| Crystal | Space group | Case | Functional | Remark | Result | observed |
|---|---|---|---|---|---|---|
| cesium lithium cobalt fluoride Cs₂LiCoF₆ | #166 | - | PBE0 | - | magnetic moment 0.30 μB per atom | - |
| Mo₂SeTe₃ | #31 | - | vdW-DF-C09 | - | calculated energy gap 0.64 eV | - |
| Ga10P8SbAs | Pm | - | MACE-MPA-0 (machine-learned potential) | - | formation energy -0.37 eV/atom | - |
| Cs₄IBr₃ | #229 | - | PBE | - | calculated energy gap 3.98 eV | - |
| tin platinum sulfide SnPtS₄ | - | 2D sheet | PBE | - | electron affinity (EA) 4.79 eV | - |
| W-Mo compound WMo | #65 | (010) facet, 9.0 Å thick layer | r²SCAN | - | work function 4.75 eV | - |
| sodium scandium bismuth antimonide NaScBi₂Sb₂ | #38 | Pb_Bi (8-fold site), Pb doping level: 25% | PBE | - | DOS near EF (about ±0.4 eV) 0.405 states/eV per atom | - |
| calcium indium nitride Ca₄In₂N | #141 | neutral Cᵢ, 28 atoms per supercell | LDA | - | DOS near EF (about ±0.4 eV) 0.375 states/eV per atom | - |
| lead oxide PbO | #31 | 2D sheet, 3 layers thick | HSE06@PBE | doubtful: the k-points may have missed a band edge, or a crossing of bands | calculated energy gap 2.84 eV | bulk PbO (α, P4/nmm): band gap = 1.96 eV (direct) |
| MoReS₂Se₂ | #8 | 2D sheet, 2 layers thick | PBEsol | - | calculated energy gap 0.00 eV | - |
| L10 CoNi (110) | #123 | 8.6 Å thick layer | LDA | doubtful: it includes the strain energy of another functional's geometry | surface energy γ 3.09 J m-2 | - |
| manganese phosphide MnP | #62 | (100) facet, 7.7 Å thick layer | PBE | doubtful: it includes the strain energy of another functional's geometry | surface energy γ 2.43 J m-2 | - |